Calculated properties

formula	space group	system	functional	result	lab value
monoclinic Ba9Ge4O	C2/m, #12	-	r2SCAN	theoretical widest gap near the Fermi level 0.315 eV; theoretical gap between filled and empty levels 0.315 eV	-
orthorhombic Ga2Fe3SiGe3	Cmcm, #63	-	r2SCAN	mean distance from Ge to its 7 nearest neighbours 2.511 Å	-
cubic NiMo3	Pm-3n, #223	-	r2SCAN	density 9.999 g/cm³; mean distance to the nearest neighbour 2.504 Å; lattice constant a 4.864 Å; mean distance from Ni to its 12 nearest neighbours 2.719 Å	-
monoclinic PtLa2Si	P21/m, #11	-	vdW-DF3-opt1	density of states within about 0.4 eV of the Fermi level 0.854 states/eV per atom	-
monoclinic TaLi2O3	C2/m, #12	(010) facet, film 4.4 angstroms in thickness	SevenNet-0 (machine-learned potential)	surface energy 1.73 J/m²	-
rhombohedral MnCoLa2O6	R-3, #148	(11-20) facet, film 8.2 angstroms in thickness	r2SCAN	surface energy 1.08 J/m²	-
rhombohedral Ge2HfTiO6	R3m, #160	(11-20) facet, film 11.2 angstroms in thickness	HSE06	ionization potential 4.74 eV	-
cubic V2Nb	Fd-3m, #227	Ti_Nb, 1 out of 8	HSE12	density of states within about 0.4 eV of the Fermi level 1.055 states/eV per atom	-
trigonal ZrSc2N3	P-3m1, #164	(11-20) facet, film 9.5 angstroms in thickness	HSE12s	work function 2.23 eV	-
cinnabar (HgS)	P3221, #154	-	rev-vdW-DF2	theoretical widest gap near the Fermi level 1.166 eV; theoretical gap between filled and empty levels 1.166 eV	band gap 2.0 eV (red form)
Zr2HfS6	-	Ta_Hf in a sheet, 1 out of 4	HSE06	ionization potential 5.48 eV	-
Pt2Ni2Cu2Al9	P3m1	neutral Pt vacancy (site 1 of 2), 45-atom cell, from the pure elements	SevenNet-0 (machine-learned potential)	defect formation energy 2.97 eV	-
orthorhombic Ni2BaSi	Pmmn, #59	(100) facet, film 8.0 angstroms in thickness	r2SCAN	surface energy 1.14 J/m²	-
tetragonal NiCo2Ta	I-4m2, #119	-	PBEsol	density of states within about 0.2 eV of the Fermi level 0.818 states/eV per atom; mean Fermi velocity 2.313 10⁵ m/s; spin polarisation near the Fermi level -45.86 %; shear modulus (Hill average) 116.9 GPa; Young's modulus (Hill average) 303.6 GPa; elastic constant C11 342.6 GPa	-
orthorhombic Ga2Ta4C	Pbam, #55	(100) facet, film 10.8 angstroms in thickness	HSE06	work function 4.18 eV	-
ScFe4P2	P42/mnm	-	r2SCAN	density of states within about 0.4 eV of the Fermi level 0.551 states/eV per atom; spin polarisation near the Fermi level -40.30 %; largest spin moment on one atom 2.657 μB	-